First-principles data

θ-aluminum(III) oxide in C2/m, Hf at the Al position next to an Al vacancy defect (HfAl–VAl), charge +1, spin 3/2, on the Al site with 4 O at a mean 1.77 Å and the Al site with 4 O at a mean 1.77 Å, about Cs symmetry, nucleus: Al with 4 O at 1.74 to 1.80 Å, 1.8 Å from the atom with the most spin, mean of 2 alike
functional: DFT-HSE06
remark: the ground state is unsure; the isotropic part lacks core polarization
²⁷Al isotropic hyperfine coupling constant: -9.07 MHz
²⁷Al anisotropic hyperfine constant b (A∥ = a + 2b): 0.42 MHz

wurtzite aluminium nitride, Y at the Al position next to a N self-interstitial (Y_Al–N_i), charge 0, spin 1/2, about Cs symmetry, nucleus: Al with 4 N at 1.90 to 1.92 Å, 2.96 Å from the atom with the most spin
functional: DD-PBE0 on HSE06 geometries
remark: the isotropic part lacks core polarization
²⁷Al isotropic hyperfine coupling constant: -2.48 MHz
²⁷Al anisotropic hyperfine constant b (A∥ = a + 2b): 0.44 MHz